Q: What does r2SCAN+rVV10 give for F/ZrN(100) with 4.8 F atoms nm⁻² adsorbed on the originally clean surface (0.84 nm² cell) (remark: from a provisional projection)?
A: The back-bond strength as mean ICOHP before modification, Zr–N bonds that stay intact at surface Zr bonding to 1 added F is -3.69 eV and the final-state average ICOHP of the unbroken back bonds to N of surface Zr atoms having 1 added F neighbors is -3.21 eV.

Q: What does r2SCAN give for S-site N complexed with W-site Nb in 2H-tungsten(IV) sulfide (P6_3/mmc) (2H polytype, at the measured lattice, charge 0, Cs symmetry, local vibrational mode: the 2nd highest of 5)?
A: The isotopic shift in harmonic frequency on replacing the defect's ¹⁴N with ¹⁵N is -18.5 cm-1.

Q: What does rev-vdW-DF2 on r2SCAN+rVV10 geometries give for one Ar atom in amorphous Si44O66 (SiOₓ, x = 1.5) (at one cell's lowest site, centred 3.01 Å from the nearest atom of the undisturbed glass, closest contact Ar to O 3.06 Å) (remark: not checked against measurements; the glass is a bond-switching model)?
A: The incorporation energy E_inc (free-gas reference, negative means bound) is -0.19 eV.

Q: What does RPBE//rev-vdW-DF2 give for the loss of one H atom from adsorbed HCOOH to the Ru(0001) surface, leaving HCOO* and H*, at a CH2CHCHCH2 precoverage of 2.0 per nm² (1.02 nm² cell) (remark: any barrier to entering the layer is left out)?
A: The transition-state level on the energy profile, with the gas-phase reactant as zero is 0.12 eV.

Task: estimate the r2SCAN result for Si migration by the interstitial mechanism in HfC (Fm-3m) (remark: not checked against measurements).
Answer: activation energy for migration in three dimensions 2.49 eV and transition-state solution energy of Si, highest saddle, vs. elemental bulk Si 8.11 eV

Task: estimate the LDA on r2SCAN+rVV10 geometries result for a shorted capacitor of polar (Pca21) Hf0.5Zr0.5O2 (001) between Mo(110) electrodes (8 cation planes thick, ordered alloy, bcc Mo strained to fit the film, abrupt single-domain model, polarization counted from cubic fluorite, polarized from bottom to top, with one added O atom between cation planes 2 and 3 from the bottom, one per 79 Å², neutral cell) (remark: not checked against measurements).
Answer: formation energy of the added O, relative to O2 at 0 K, uncorrected 0.85 eV

Task: estimate the r2SCAN+rVV10 result for the reaction AlI2* + F* → Al vacancy + AlFI2(g) at a top Al atom (originally bonded to 6 F) on α-AlF3(01-12) at its sixfold site (1.92 nm² cell) (remark: not checked against measurements; a state may be metastable).
Answer: etch product desorption energy 4.79 eV

Q: What does rev-vdW-DF2 give for solid Ru(C3H9O3P)4H2 (C3H9O3P has SMILES COP(OC)OC) (molecular crystal, space group P-1, 6 formula units per primitive cell)?
A: The average Ru-P bond distance is 2.280 Å, the smallest intermolecular O–H separation is 2.24 Å, the shortest intermolecular H···H distance is 2.03 Å and the smallest intermolecular C–H separation is 2.68 Å.

Task: estimate the binary-encounter-Bethe (BEB) theory on G0W0 levels//ωB97X-D3(BJ) result for gaseous Si(NMe2) (name: (dimethylamido)silicon) (remark: not checked against measurements).
Answer: 50 eV total electron ionisation (EI) cross-section 12.2 Å², 70 eV total electron ionisation (EI) cross-section 12.4 Å², 100 eV total electron ionisation (EI) cross-section 11.8 Å², 200 eV total electron ionisation (EI) cross-section 9.00 Å², 500 eV total electron ionisation (EI) cross-section 5.14 Å² and 1000 eV total electron ionisation (EI) cross-section 3.08 Å²

Task: estimate the HSE06 result for La-site Zr complexed with the H interstitial in hexagonal lanthanum sesquioxide (P-3m1) (charge +1, spin 1/2, about C1 symmetry, nucleus: La with 7 O at 2.35 to 2.73 Å, 3.44 Å from the atom with the most spin) (remark: this charge is never the stable one).
Answer: spin-up minus spin-down electron count in the atom's Voronoi cell 0.011 electrons, s-orbital spin population in the atom's PAW sphere 0.001 electrons, site-projected net spin of p character (PAW sphere) 0.002 electrons, atomic d spin population ρd (PAW sphere) 0.005 electrons and f-projected spin magnetization within the atom's PAW sphere 0.002 electrons

Q: What does r2SCAN ΔSCF give for an In atom (with a share of the trapped electrons; neighbours O at 2.14, 2.15, 2.23 and 2.41 Å; nearest metal In at 2.85 Å; 4.0 Å from the defect) at interstitial H (charge -1; as a hydroxyl; nearest metals Zn at 2.3 Å, In at 2.5 Å, Zn at 2.5 Å, In at 2.7 Å and In at 3.0 Å) in amorphous 3:1:1 indium-gallium-zinc oxide (remark: not checked against measurements; a learned potential made the glass; metals trap two of the electrons, and in HSE06 such forms are almost never as stable as charge +1; without the cell's charged background, about 0.2 eV higher per unit of positive charge)?
A: The In 3d XPS binding energy shift vs. the mean over In atoms in the defect-free film is -0.48 eV.

Q: What does r2SCAN+rVV10 give for a Pca2_1 HfO2 (001) slab in vacuum (6 cation layers) (polar axis c, 1×2 cell, with 2 × (OH⁻ added on the positive face and H⁺ added on the negative face), doped with 1 Be for Hf and 1 O vacancy per 52 Å² cell, dopants in the outermost cation layer at the polarization's positive face) (remark: not checked against measurements; includes a lasting rearrangement of the host)?
A: The average bond-vector change from doping in cation layer 1, counting from the positively polarized face is 0.87 Å, the average bond-vector change from doping in cation layer 2, counting from the positively polarized face is 0.15 Å, the average bond-vector change from doping in cation layer 3, counting from the positively polarized face is 0.05 Å, the average bond-vector change from doping in cation layer 4, counting from the positively polarized face is 0.02 Å, the average bond-vector change from doping in cation layer 5, counting from the positively polarized face is 0.01 Å and the average bond-vector change from doping in cation layer 6, counting from the positively polarized face is 0.01 Å.